Simulation summary

compound	space group	system	functional	remark	result
the reaction Ru(C6H6)(tmm)* → Ru(C6H6)* + tmm* on Ru(0001)	-	tmm: trimethylenemethane	RPBE//rev-vdW-DF2	the path may rise further; only an estimate, as no saddle converged; the reactant is unbound in this method, so this means little	activation barrier relative to the adsorbed reactant 2.47 eV
the gas-phase reaction WF6 + Si(O)(OSiH3)2 → W(OSiF(OSiH3)2)F5	-	second reactant: a molecular model of a silanone, which is an Si=O; surface modeled: silica	PBE0-D3(BJ)//ωB97X-D3(BJ)	not checked against measurements	ΔH of reaction at 298 K -346.3 kJ/mol
Ni3Al (trinickel aluminide)	Pm-3m, cubic	F(i) migration, under 1 bar each of HF and H2, as if the solution stayed dilute and no compound formed	RPBE + harmonic transition-state theory on rescaled r²SCAN geometries and vibrations	not checked against measurements; run without spin, though r2SCAN would give the crystal moments	log₁₀ of the permeability Φ (atoms m⁻¹ s⁻¹) at 100 °C -37.3; log₁₀ of the permeability Φ (atoms m⁻¹ s⁻¹) at 400 °C -12.8; log₁₀ of the permeability Φ (atoms m⁻¹ s⁻¹) at 800 °C -1.3
hexagonal lanthanum sesquioxide	-	Co(La) center, in its lowest form at each charge	HSE	not checked against measurements	charge-state transition level (-1/-2) referenced to the VBM 4.20 eV; pressure coefficient of ε(-1/-2) − EV 43 meV/GPa; pressure dependence of the (-1/-2) level depth below EC, d(EC − ET)/dP -37 meV/GPa
SiF2CH3(ads) → SiFCH3(ads) + F(ads) on Si-terminated Mo3Si(110)	-	-	RPBE//rev-vdW-DF2	-	activation barrier relative to the adsorbed reactant 0.36 eV
polar orthorhombic (Pca21) ZrO2 with Zn on 3.12% of the cation sites and compensating vacancies on 1.56% of the O sites	-	(001) film at 0% biaxial strain, one quasi-random Zr31ZnO63 cell	HSE06 on r²SCAN+rVV10 geometries	not checked against measurements	calculated E_gap (counting any defect levels) 5.04 eV
dissociative (e,2e) reaction of gas-phase GeHFCl2 leading to neutral GeFCl2 and the H⁺ ion	-	-	ωB97M-V//ωB97X-D3(BJ)	not checked against measurements	minimum energy thermochemically required for the reaction at 0 K 16.82 eV
aqueous conversion of [Ce(HSO4)(H2O)7]²⁺ (square antiprismatic, doublet, ligand bound by 1 sulfuryl O, protonated at sulfuryl O) to [Ce(HSO4)(H2O)8]²⁺ (tricapped trigonal prismatic, doublet, ligand bound by 1 sulfuryl O, protonated at sulfuryl O)	-	balanced by liquid water; ligand, in any protonation state: sulfate	LC-ωPBE-D3(BJ)/SMD//B3LYP-D4 with no outer waters	not checked against measurements	standard Gibbs energy change at 25 °C 7.5 kJ/mol
Lu5NiPb3	P63/mcm, hexagonal	r2SCAN structure	HSE	-	resistivity–mean free path product for transport along a, constant-λ approximation 31.2 ×10⁻¹⁶ Ω m²; ρλ along the c axis at constant λ 16.3 ×10⁻¹⁶ Ω m²; resistivity scaling figure of merit ρλ (constant-λ approximation, from orientation-averaged σ) 23.9 ×10⁻¹⁶ Ω m²
vacuum-separated HfO2 (010) slab containing 6 cation layers and constructed from the monoclinic structure (space group P21/c)	-	with 1 HF taken up on each face per 26 Å² cell	one-shot HSE06 on r²SCAN+rVV10 orbitals and geometries	not checked against measurements	surface energy (mean of both faces, relative to the crystal and free HF at 0 K) 0.35 J/m^2; energy measured from the monoclinic (P21/c) bulk and a reservoir of free HF at 0 K 94.8 meV per cation; binding energy per adsorbed HF relative to the pristine film (negative for favorable binding) -1.787 eV
InGaZnO4	P2/m	Se on O's site, Ga and Zn ordered in rows, charge +3, spin 1/2, on the O site with 1 Ga and 3 In at a mean 2.15 Å, about C1 symmetry, nucleus: In with 6 O at 2.15 to 2.27 Å, 3.2 Å from the atom with the most spin	PBEsol on HSE06 geometries	this charge is never the stable one; the isotropic part lacks core polarization	¹¹⁵In isotropic hyperfine constant -43.1 MHz; axial component of the ¹¹⁵In hyperfine tensor, (A∥ − a_iso)/2 -1.28 MHz
α-cristobalite SiO2(101) with 4.9 single silanols per nm²	-	Si atom (in Cl4Si2; bonded to 3 Cl and Si) of the adsorbed product of the step O-Si(SiCl3)Cl2* + H → O-Si(SiCl3)Cl* + HCl (earlier: Si2Cl6 binds at O-H and loses Cl as HCl; SiCl3 = trichlorosilyl), coverage 0.61 per nm²	PBEsol ΔSCF on r²SCAN+rVV10 geometries	its lab check passed, but had no case like this; the product may have lower forms	Si 2p3/2 core-electron binding energy (CEBE) from the adsorbate-free substrate's vacuum level on a scale anchored to one measured line 108.22 eV; binding energy offset of the silicon 2p3/2 photoemission peak from the substrate's own peak -0.19 eV